Computed values

We ran DFT (LDA) on monoclinic titanium mercury chloride (Ti2HgCl4) (C2/m, #12) (at 2 GPa) and found that its average volume per atom is 21 Å³/atom. When orthorhombic MgZn2S2Te (Imm2, #44) is calculated with DFT-r2SCAN, the unit cell dimension a is 4.032 Å, the unit-cell parameter b is 4.083 Å, the cell length c is 17.14 Å, the calculated density is 4.082 g/cm3, the average nearest-neighbor distance ⟨dNN⟩ is 2.429 Å and the d_min(S–first shell) is 2.378 Å. In the lab, unstrained V2AlC (211 MAX phase, P63/mmc) shows a density of 4.8 g/cm³. In the lab, unstrained V2AlC (MAX phase, P63/mmc) shows a = 2.91, c = 13.1 Å (single crystal). We ran DFT-r2SCAN on V2AlC MAX phase (-1.5% biaxial strain in the (11-20) plane) and found that its cell length c is 12.92 Å, its calculated density is 5.052 g/cm3, its average nearest-neighbor distance ⟨dNN⟩ is 2.164 Å, its d_min(Al–first shell) is 2.689 Å, its first-shell Al bond distance (max.) is 2.912 Å and its perpendicular strain ε⊥ along the (11-20) normal is 0.884 %. When trigonal palladium nickel indium antimonide (PdNi2InSb) (P3m1, #156) (at 10 GPa) is calculated with MACE-MPA-0 (machine-learned potential), the lowest zone-centre optic mode frequency (negative when imaginary) is 83.98 cm^-1. We ran DFT-r2SCAN on orthorhombic Al3P2As (Pmn21, #31) (on the lattice of Ga3P2As) and found that its average nearest-neighbor distance ⟨dNN⟩ is 2.375 Å and its mean Al-site bond distance (CN = 4) is 2.391 Å. When tetragonal Li3PO4 (I-42m, #121) is calculated with optB86b-vdW, the effective mass of electrons is 0.62 m0. We ran vdW-DF3-opt2 on cubic rubidium sodium iridium chloride (Rb2NaIrCl6) (Fm-3m, #225) and found that its directional harmonic mean hole mass ⟨1/mh*⟩⁻¹ is 2.192 m0, its GH is 14.84 GPa, its VRH-averaged elastic modulus E is 37.82 GPa, its C11 is 57.87 GPa, its C12 is 13.02 GPa and its C44 is 11.19 GPa. We ran DFT-PBEsol on cubic silver thallium titanium sulfide (Ag3TlTiS4) (P-43m, #215) and found that its incompressibility is 44 GPa.